BiRhSb in #14 was studied in DFT (r2SCAN), where its unscreened Drude plasma frequency ħω_p equals 2.35 eV, its minimum unscreened plasma energy over polarizations equals 2.19 eV, its lowest plasmon excitation energy equals 16.77 eV, its solar absorptance at zero transmittance equals 44 %, its VLT (10 nm film) equals 16 % and its hyperbolic bandwidth equals 0.00 eV. GaRhCaBa in #160 was studied in r2SCAN+rVV10, where its unscreened Drude plasma frequency ħω_p equals 2.77 eV, its minimum unscreened plasma energy over polarizations equals 2.40 eV, its lowest plasmon excitation energy equals 5.99 eV, its plasmonic figure of merit −ε′/ε″ at 633 nm equals 0.52, its solar absorptance at zero transmittance equals 41 % and its VLT (10 nm film) equals 40 %. InSc$_{7}$ in #225 was studied in DFT (r2SCAN), where its unscreened Drude plasma frequency ħω_p equals 2.34 eV, its lowest plasmon excitation energy equals 12.87 eV, its plasmonic figure of merit −ε′/ε″ at 633 nm equals 0.62, its solar absorptance at zero transmittance equals 40 %, its VLT (10 nm film) equals 40 % and its absorptive part ε$_{2}$ of the interband dielectric function averaged from 800 to 2500 nm equals 46. AgHf$_{2}$C in #63 was studied in DFT (r2SCAN), where its unscreened Drude plasma frequency ħω_p equals 3.10 eV, its minimum unscreened plasma energy over polarizations equals 2.35 eV, its lowest plasmon excitation energy equals 15.82 eV, its plasmonic figure of merit −ε′/ε″ at 633 nm equals 0.10, its solar absorptance at zero transmittance equals 47 % and its VLT (10 nm film) equals 29 %. GaNb$_{14}$Ta in #123 was studied in DFT (r2SCAN), where its unscreened Drude plasma frequency ħω_p equals 5.57 eV, its lowest plasmon excitation energy equals 11.69 eV, its plasmonic figure of merit −ε′/ε″ at 633 nm equals 0.53, its solar absorptance at zero transmittance equals 31 %, its VLT (10 nm film) equals 23 % and its hyperbolic bandwidth equals 0.00 eV. Within DFT (r2SCAN), Ca2Zn4In3Ga in P-4m2 is found to have an unscreened Drude plasma frequency ħω_p of 6.10 eV, a minimum unscreened plasma energy over polarizations of 5.54 eV, a lowest plasmon excitation energy of 11.88 eV, a plasmonic figure of merit −ε′/ε″ at 633 nm of 0.10, a solar absorptance at zero transmittance of 36 % and a VLT (10 nm film) of 21 %. Fe2Co3 in I4/mmm was studied in DFT (r2SCAN), where its unscreened Drude plasma frequency ħω_p equals 6.99 eV, its minimum unscreened plasma energy over polarizations equals 6.75 eV, its lowest plasmon excitation energy equals 8.82 eV, its plasmonic figure of merit −ε′/ε″ at 633 nm equals 0.12, its solar absorptance at zero transmittance equals 37 % and its VLT (10 nm film) equals 28 %. Within DFT (r2SCAN), Ba2SrPt2 in C2/m is found to have an unscreened Drude plasma frequency ħω_p of 2.55 eV, a minimum unscreened plasma energy over polarizations of 2.20 eV, a lowest plasmon excitation energy of 6.69 eV, a solar absorptance at zero transmittance of 57 %, a VLT (10 nm film) of 43 % and a hyperbolic bandwidth of 0.00 eV. Within r2SCAN+rVV10, La$_{4}$SrAs$_{5}$ in #71 is found to have an unscreened Drude plasma frequency ħω_p of 2.26 eV, a minimum unscreened plasma energy over polarizations of 1.82 eV, a lowest plasmon excitation energy of 10.42 eV, a solar absorptance at zero transmittance of 68 %, a VLT (10 nm film) of 54 % and a hyperbolic bandwidth of 0.00 eV. rhodium vanadate in #65 was studied in DFT (r2SCAN), where its unscreened Drude plasma frequency ħω_p equals 2.79 eV, its minimum unscreened plasma energy over polarizations equals 2.45 eV, its lowest plasmon excitation energy equals 10.06 eV, its solar absorptance at zero transmittance equals 62 %, its VLT (10 nm film) equals 44 % and its hyperbolic bandwidth equals 0.00 eV. Within DFT (r2SCAN), Sn$_{2}$Au$_{3}$Ag in #63 is found to have an unscreened Drude plasma frequency ħω_p of 5.70 eV, a minimum unscreened plasma energy over polarizations of 5.38 eV, a lowest plasmon excitation energy of 9.88 eV, a plasmonic figure of merit −ε′/ε″ at 633 nm of 0.71, a solar absorptance at zero transmittance of 26 % and a VLT (10 nm film) of 21 %. Within DFT (r2SCAN), Ru$_{3}$Ta$_{2}$Ca in #123 is found to have an unscreened Drude plasma frequency ħω_p of 2.30 eV, a lowest plasmon excitation energy of 13.20 eV, a solar absorptance at zero transmittance of 45 %, a VLT (10 nm film) of 17 %, a hyperbolic bandwidth of 0.00 eV and an absorptive part ε$_{2}$ of the interband dielectric function averaged from 800 to 2500 nm of 36. Al$_{2}$InY in #123 was studied in DFT (r2SCAN), where its unscreened Drude plasma frequency ħω_p equals 6.01 eV, its minimum unscreened plasma energy over polarizations equals 5.83 eV, its lowest plasmon excitation energy equals 13.75 eV, its solar absorptance at zero transmittance equals 36 %, its VLT (10 nm film) equals 10 % and its hyperbolic bandwidth equals 0.00 eV. BiIn$_{4}$Pd$_{15}$ in #123 was studied in DFT (r2SCAN), where its unscreened Drude plasma frequency ħω_p equals 3.49 eV, its minimum unscreened plasma energy over polarizations equals 2.88 eV, its plasmonic figure of merit −ε′/ε″ at 633 nm equals 0.29, its solar absorptance at zero transmittance equals 36 %, its VLT (10 nm film) equals 18 % and its hyperbolic bandwidth equals 0.00 eV. Within DFT (r2SCAN), PdRhSi$_{2}$ in #26 is found to have an unscreened Drude plasma frequency ħω_p of 3.97 eV, a minimum unscreened plasma energy over polarizations of 2.61 eV, a lowest plasmon excitation energy of 19.99 eV, a solar absorptance at zero transmittance of 53 %, a VLT (10 nm film) of 27 % and a hyperbolic bandwidth of 0.00 eV. Within DFT (r2SCAN), CuNi$_{3}$La$_{2}$Si$_{4}$ in #115 is found to have an unscreened Drude plasma frequency ħω_p of 4.57 eV, a minimum unscreened plasma energy over polarizations of 3.49 eV, a lowest plasmon excitation energy of 15.32 eV, a plasmonic figure of merit −ε′/ε″ at 633 nm of 0.03, a solar absorptance at zero transmittance of 45 % and a VLT (10 nm film) of 36 %. Within r2SCAN+rVV10, Ba$_{3}$TlI$_{2}$ in #71 is found to have an unscreened Drude plasma frequency ħω_p of 1.97 eV, a minimum unscreened plasma energy over polarizations of 1.16 eV, a lowest plasmon excitation energy of 10.01 eV, a solar absorptance at zero transmittance of 67 %, a VLT (10 nm film) of 59 % and a hyperbolic bandwidth of 0.00 eV. MgZrPd2Al2 in P-3m1 was studied in DFT (r2SCAN), where its unscreened Drude plasma frequency ħω_p equals 5.16 eV, its minimum unscreened plasma energy over polarizations equals 4.88 eV, its lowest plasmon excitation energy equals 14.35 eV, its plasmonic figure of merit −ε′/ε″ at 633 nm equals 0.07, its solar absorptance at zero transmittance equals 40 % and its VLT (10 nm film) equals 30 %. Al$_{3}$Ga$_{4}$Ba in #123 was studied in DFT (r2SCAN), where its unscreened Drude plasma frequency ħω_p equals 5.66 eV, its minimum unscreened plasma energy over polarizations equals 2.52 eV, its lowest plasmon excitation energy equals 12.51 eV, its plasmonic figure of merit −ε′/ε″ at 633 nm equals 0.15, its solar absorptance at zero transmittance equals 31 % and its VLT (10 nm film) equals 16 %. Sn$_{4}$NbTi in #140 was studied in DFT (r2SCAN), where its unscreened Drude plasma frequency ħω_p equals 3.41 eV, its minimum unscreened plasma energy over polarizations equals 3.07 eV, its lowest plasmon excitation energy equals 15.64 eV, its solar absorptance at zero transmittance equals 44 %, its VLT (10 nm film) equals 25 % and its hyperbolic bandwidth equals 0.00 eV. Within DFT (r2SCAN), GaAu$_{5}$Ba$_{2}$ in #107 is found to have an unscreened Drude plasma frequency ħω_p of 4.12 eV, a minimum unscreened plasma energy over polarizations of 2.89 eV, a lowest plasmon excitation energy of 8.31 eV, a plasmonic figure of merit −ε′/ε″ at 633 nm of 0.03, a solar absorptance at zero transmittance of 42 % and a VLT (10 nm film) of 31 %. Ti$_{5}$Ge$_{2}$Sb in #140 was studied in DFT (r2SCAN), where its unscreened Drude plasma frequency ħω_p equals 2.48 eV, its minimum unscreened plasma energy over polarizations equals 2.32 eV, its lowest plasmon excitation energy equals 18.06 eV, its solar absorptance at zero transmittance equals 48 %, its VLT (10 nm film) equals 28 % and its hyperbolic bandwidth equals 0.00 eV. InZn$_{3}$Sr$_{4}$ in #139 was studied in DFT (r2SCAN), where its unscreened Drude plasma frequency ħω_p equals 3.92 eV, its minimum unscreened plasma energy over polarizations equals 3.86 eV, its lowest plasmon excitation energy equals 9.49 eV, its plasmonic figure of merit −ε′/ε″ at 633 nm equals 0.56, its solar absorptance at zero transmittance equals 33 % and its VLT (10 nm film) equals 36 %. Ag$_{4}$Mg$_{3}$La in #166 was studied in DFT (r2SCAN), where its unscreened Drude plasma frequency ħω_p equals 5.00 eV, its minimum unscreened plasma energy over polarizations equals 4.22 eV, its lowest plasmon excitation energy equals 9.49 eV, its plasmonic figure of merit −ε′/ε″ at 633 nm equals 0.81, its solar absorptance at zero transmittance equals 28 % and its VLT (10 nm film) equals 32 %. AuK$_{3}$I in #11 was studied in r2SCAN+rVV10, where its unscreened Drude plasma frequency ħω_p equals 1.79 eV, its minimum unscreened plasma energy over polarizations equals 0.81 eV, its lowest plasmon excitation energy equals 1.42 eV, its width of the transparency window above the plasmon equals 0.00 eV, its solar absorptance at zero transmittance equals 71 % and its VLT (10 nm film) equals 68 %. GaAg$_{6}$MgBa$_{2}$ in #166 was studied in DFT (r2SCAN), where its unscreened Drude plasma frequency ħω_p equals 3.42 eV, its minimum unscreened plasma energy over polarizations equals 2.78 eV, its lowest plasmon excitation energy equals 7.73 eV, its plasmonic figure of merit −ε′/ε″ at 633 nm equals 1.0, its solar absorptance at zero transmittance equals 33 % and its VLT (10 nm film) equals 43 %. Ga$_{2}$Y$_{3}$Si$_{3}$ in #63 was studied in DFT (r2SCAN), where its unscreened Drude plasma frequency ħω_p equals 2.71 eV, its minimum unscreened plasma energy over polarizations equals 2.45 eV, its lowest plasmon excitation energy equals 15.09 eV, its solar absorptance at zero transmittance equals 44 %, its VLT (10 nm film) equals 25 % and its hyperbolic bandwidth equals 0.00 eV. Within DFT (r2SCAN), PtIrSc$_{2}$ in #123 is found to have an unscreened Drude plasma frequency ħω_p of 5.99 eV, a minimum unscreened plasma energy over polarizations of 5.12 eV, a lowest plasmon excitation energy of 12.51 eV, a plasmonic figure of merit −ε′/ε″ at 633 nm of 0.71, a solar absorptance at zero transmittance of 38 % and a VLT (10 nm film) of 45 %. Within r2SCAN+rVV10, BaPdSnBi in Cmcm is found to have an unscreened Drude plasma frequency ħω_p of 3.89 eV, a minimum unscreened plasma energy over polarizations of 2.71 eV, a lowest plasmon excitation energy of 11.37 eV, a plasmonic figure of merit −ε′/ε″ at 633 nm of 0.26, a solar absorptance at zero transmittance of 44 % and a VLT (10 nm film) of 33 %. ZnIr$_{4}$Y$_{2}$Si$_{3}$ in #115 was studied in DFT (r2SCAN), where its unscreened Drude plasma frequency ħω_p equals 3.90 eV, its minimum unscreened plasma energy over polarizations equals 3.15 eV, its lowest plasmon excitation energy equals 19.16 eV, its solar absorptance at zero transmittance equals 45 %, its VLT (10 nm film) equals 22 % and its hyperbolic bandwidth equals 0.00 eV. Within DFT (r2SCAN), MgNiSn3 in C2/m is found to have an unscreened Drude plasma frequency ħω_p of 4.71 eV, a minimum unscreened plasma energy over polarizations of 3.13 eV, a lowest plasmon excitation energy of 13.89 eV, a plasmonic figure of merit −ε′/ε″ at 633 nm of 0.57, a solar absorptance at zero transmittance of 30 % and a VLT (10 nm film) of 19 %. Within r2SCAN+U, CoCuNaO$_{4}$ in #10 is found to have an unscreened Drude plasma frequency ħω_p of 1.82 eV, a minimum unscreened plasma energy over polarizations of 0.50 eV, a lowest plasmon excitation energy of 6.98 eV, a solar absorptance at zero transmittance of 71 %, a VLT (10 nm film) of 56 % and a hyperbolic bandwidth of 0.32 eV.